Calculated properties

r2SCAN-L gives cubic perovskite CaRbH3 a harmonic mean of the directional hole effective masses of 1.601 m_0.
hybrid DFT (HSE06) gives Cd2OS(110) surface (Cmc2_1, No. 36) (slab thickness = 7.0 Å) (remark: doubtful: the cells may differ in a second way, such as a distortion that only some of them made, so their differences needn't come from the stated change) an electron affinity of 4.28 eV.
r2SCAN+D3(BJ) gives a B-for-C substitution in Si4CGe3 (I-42m, No. 121) (substituted fraction x = 1/8) (remark: doubtful: it includes the strain energy of another functional's geometry) a substitutional energy of 0.05 eV.
MACE-MPA-0+D3(BJ) (machine-learned potential) predicts that a 2D sheet of V2MgCl6 (C2/m, No. 12) (N = 2 layers) (remark: not the ground state) has a cleaving energy of 0.32 J/m^2.
hybrid DFT (HSE06) gives the neutral Se vacancy (site 2 of 3) in a sheet of MoWSSe3 (36-atom supercell, referenced to the pure elements) a formation energy E_f of 2.85 eV.
TASK predicts that AlBAs2(11-20) surface (R3m, No. 160) (slab thickness = 5.5 Å) (remark: doubtful) has a vacuum work function of 5.13 eV.
hybrid DFT (HSE06) predicts that In3Au2PtY3(10-10) surface (P-62m, No. 189) (slab thickness = 6.6 Å) (remark: doubtful) has a D(E) averaged from about 0.2 eV below to about 0.2 eV above EF of 0.832 states/eV per atom.
DFT (r2SCAN) predicts that Ni3Au5 (Cmmm) has a D(E) averaged from about 0.4 eV below to about 0.4 eV above EF of 0.904 states/eV per atom, a spin polarisation near the Fermi level of -62.23 % and a largest local magnetic moment (spin contribution) of 0.754 μB.
hybrid DFT (HSE06) predicts that a Zr-for-Ti substitution (14-fold site) in Al2Ti3Hf (P-3m1, No. 164) (x_Zr = 5.56%) has a D(E) averaged from about 0.4 eV below to about 0.4 eV above EF of 0.702 states/eV per atom.
revTPSS predicts that SnGe5 (Cmc2_1, No. 36) (remark: doubtful: it includes the strain energy of another functional's geometry) has a formation enthalpy of 0.03 eV/atom.
DFT (r2SCAN) gives a W-for-La substitution in Cu2La2O5 (Pbam, No. 55) (substituted fraction x = 1/8) a relative variation of the volume per atom of 3.710 %.
DFT (PBEsol) predicts that InMoHf2(110) surface (P4/mmm, No. 123) (slab thickness = 9.7 Å) has a surface energy γ of 2.00 J/m^2.
DFT (PBEsol) gives the (100) surface of Ba4PBiO (I4mm) (5.1 Å film) a valence band maximum below the vacuum level of 2.01 eV.
BEEF-vdW gives Fe substituting for Si in orthorhombic ZnSiN2 (Pna21) (1 in 8) a calculated E_LUMO − E_HOMO of 0.075 eV.
DFT (PBEsol) predicts that a B-for-C substitution (next to 5 Ti and 1 Zr) in ZrTiCN (P4mm, No. 99) (substituted fraction x = 1/8) has a D(E) averaged from about 0.4 eV below to about 0.4 eV above EF of 0.259 states/eV per atom.
DFT (r2SCAN) gives the (001) surface of BaSnF6 (Fm-3m) (13.6 Å film) an electron affinity of 3.01 eV.
DFT (PBEsol) predicts that zircon-type YbAsO4 has an elastic constant C44 of 71.98 GPa, a Poisson's ratio (Hill) of 0.308, a vL (polycrystal) of 5.905 km s⁻¹, a speed of sound (shear waves, polycrystal) of 3.112 km s⁻¹ and a Debye temperature ΘD from the average sound velocity of 446.1 K.
DFT (r2SCAN) predicts that Zn6TiZr5(010) surface (Cmmm, No. 65) (slab thickness = 6.9 Å) has a calculated band gap of 0.00 eV.
hybrid DFT (HSE06) gives Al6FeSi2 (P-62m, No. 189) (remark: doubtful: it includes the strain energy of another functional's geometry) a formation enthalpy of 0.04 eV/atom.
hybrid DFT (HSE06) predicts that a neutral Ag vacancy (site 2 of 7) in AuAg12Sn3 (Amm2) (32-atom cell, from the pure elements) (remark: doubtful: it includes the strain energy of another functional's geometry) has a formation energy E_f of 0.47 eV.
hybrid DFT (HSE06) gives MnCuRbTe2 (Imm2, No. 44) a calculated largest Eg near the Fermi energy of 2.515 eV, a calculated E_LUMO − E_HOMO of 2.515 eV and a largest local magnetic moment (spin contribution) of 4.347 μB.
TASK predicts that a neutral C interstitial defect in CoIrLaP2 (I-4m2, No. 119) (25 atoms per supercell) has a D(E) averaged from about 0.4 eV below to about 0.4 eV above EF of 0.562 states/eV per atom.
rev-vdW-DF2 predicts that Tl5Nb2S4Br9 (C2/m, No. 12) has a calculated largest Eg near the Fermi energy of 1.621 eV and a calculated E_LUMO − E_HOMO of 1.621 eV.
r2SCAN+SOC gives Sb substituting for Cd in Na6CdGe2 (C2/m) (1 in 4) (remark: doubtful: it includes the strain energy of another functional's geometry) a substitutional energy of 0.07 eV.
DFT (r2SCAN) predicts that CoW5Ta6 (Immm, No. 71) has a bulk elastic modulus of 252 GPa.
DFT (r2SCAN) predicts that PdCaGe2 (Cmcm, No. 63) has a D(E) averaged from about 0.4 eV below to about 0.4 eV above EF of 0.303 states/eV per atom.
DFT (r2SCAN) predicts that Ag3Cu5Pd (Imm2, No. 44) has an Ag–neighbour distance averaged over the 12 closest atoms of 2.716 Å.
PET-MAD-S 1.6 (machine-learned potential) predicts that GaIr2CaSi (P4/nmm, No. 129) has a bulk elastic modulus of 144 GPa.
DFT (PBEsol) gives Cu3Co(11-20) surface (P-6m2, No. 187) (slab thickness = 5.0 Å) an avg. NN distance rNN of 2.383 Å, a distance between the top and bottom atomic planes of the slab of 3.620 Å and a separation of the closest pair of atoms of 2.282 Å.
MACE-MPA-0 (machine-learned potential) gives Cu2Co3 (R-3m, No. 166) a lowest zone-center optical phonon frequency (negative if imaginary) of 77.96 cm-1.
DFT-LDA predicts that Al2B2P3Sb (R3m, No. 160) has a harmonic mean of the directional hole effective masses of 0.302 m_0.
PET-OMat-S (machine-learned potential) predicts that Ni2Mn3 (P4/mmm, No. 123) (remark: without LO-TO splitting) has a top zone-centre optical mode of 275 cm-1.